formula; space group; theory; ρλ product along the least favorable axis [×10⁻¹⁶ Ω m²]
BaSrRh2Ge2; P4mm; r2SCAN+rVV10; 32.3